## ZrAgGe2 [P4/nmm, #129]
HSE03 results
theoretical bandgap energy: 0.0 eV

## Fe2Pt2PdNi [P4mm, #99]
BLYP results
density of states within about 0.2 eV of the Fermi energy: 0.967 states/eV per atom
spin polarisation near the Fermi level: -56.24 %
maximum local spin moment: 2.890 μB

## ScOF [Pmmn]
TASK results
remark: doubtful
orientationally averaged effective hole mass (harmonic average): 1.333 m_e

## CaSn2Te3 [P-3m1, #164], biaxial ε∥ = -1%, (0001) plane
GLLB-SC results
me*: 0.19 m_e

## NbFe2Al [P4/mmm, #123]
PET-OMat-S (machine-learned potential) results
volume: 13 Å^3/atom

## YRh2P2 [P4/nmm], -2% uniaxial strain along [001]
r²SCAN results
density of states within about 0.2 eV of the Fermi energy: 0.511 states/eV per atom
total energy per atom referenced to zero strain: 3.947 meV per atom
σ_uniaxial (tensile > 0): -3.906 GPa

## La4Y2Ge3Se3 [Cm, #8]
GGA-PBEsol results
formation energy from the elements: -1.4 eV per atom

## BaSr2ZnTe4 [P2/m]
optB88-vdW results
me*: 0.10 m_e

## HfSe2 (hafnium(IV) selenide) [P42/nmc, #137]
TASK results
orientationally averaged effective hole mass (harmonic average): 0.372 m_e

## NiAs-type magnesium telluride [P63/mmc, #194]
LDA results
me*: 0.26 m_e

## C16H4F6P2Te2 [P-1, #2]
LDA results
theoretical minimum direct band gap: 1.138 eV

## CdCuGe2P3As [P1, #1]
r²SCAN results
reflectivity at 589 nm: 33.27 %
index of refraction n for 589 nm light: 3.388
optical constant k at λ = 589 nm: 1.028
index of refraction n for 193 nm light: 1.631
optical constant k at λ = 193 nm: 2.358

## NbPtCu4 [F-43m, #216]
r²SCAN results
volume: 13 Å^3/atom

## Cu2Ge3 [P63/mmc, #194], in the Au2Ge3 lattice
GGA-PBEsol results
density of states within about 0.2 eV of the Fermi energy: 0.506 states/eV per atom

## Co3PdNi4 [Cm, #8]
PET-OMat-S (machine-learned potential) results
volume: 11 Å^3/atom

## CaSiF6 (calcium fluosilicate) [R-3, #148], [0001] axis strained uniaxially by +2%
HSE06 results
theoretical bandgap energy: 9.7 eV

## CaCu6Si2 [P4/mmm]
HSE06 results
formation energy from the elements: -0.2 eV per atom

## TlF (thallium monofluoride) [Cmcm, #63]
rev-vdW-DF2 results
total-energy difference E − E_Pbcm: 11.25 meV per atom

## BaPbHf2O6 [Pmm2, #25], shear strain of +4.5% between the [001] and [010] directions
vdW-DF-cx results
theoretical bandgap energy: 3.5 eV

## PbGeSeO6 [P312, #149], [0001] axis strained uniaxially by -0.75%
GGA-PBEsol results
volume: 13 Å^3/atom

## Ni2CuAuSe8 [C2/m]
optPBE-vdW results
density of states within about 0.4 eV of the Fermi energy: 0.481 states/eV per atom

## Mn2CoMg [F-43m, #216]
GGA-PBEsol results
remark: doubtful
density of states within about 0.2 eV of the Fermi energy: 1.049 states/eV per atom
average band velocity magnitude at EF: 1.495 10⁵ m/s
spin polarisation near the Fermi level: 86.53 %
maximum local spin moment: 2.759 μB

## AsFCl2 [Cm, #8]
rev-vdW-DF2 results
me*: 0.95 m_e

## CsCl-type LaIn
AM05 results
volume: 30 Å^3/atom

## Cr2ZrS4 [C2/m, #12], ferromagnetic
LDA results
density of states within about 0.4 eV of the Fermi energy: 0.545 states/eV per atom
spin polarisation near the Fermi level: 21.70 %
maximum local spin moment: 2.968 μB

## USbAsO6, 2D sheet
GGA-PBEsol results
remark: doubtful
E_vac − E_CBM: 4.1 eV

## InScZnO4 [R3m], +2% biaxial strain in the (0001) plane
WC results
volume: 13 Å^3/atom

## CrB-type niobium monoboride, biaxial ε∥ = +2%, (010) plane
LDA results
density of states within about 0.2 eV of the Fermi energy: 0.240 states/eV per atom
average band velocity magnitude at EF: 5.578 10⁵ m/s

## Li3SbO4 (lithium orthoantimonate) [C2/m, #12]
GGA-PBEsol results
static dielectric constant: 13

## Mn4CoPd15 [P4/mmm, #123]
GGA-PBEsol results
theoretical bandgap energy: 0.0 eV

## Zn2Cd2S2SeTe [Aem2]
r²SCAN results
ρ_calc: 5.137 g/cm³
average nearest-neighbor distance ⟨dNN⟩: 2.463 Å
a-axis length: 8.253 Å
lattice constant b: 8.297 Å
cell length c: 11.83 Å

## SiGa [I-4m2, #119]
r²SCAN results
density of states within about 0.2 eV of the Fermi energy: 0.415 states/eV per atom
average band velocity magnitude at EF: 11.70 10⁵ m/s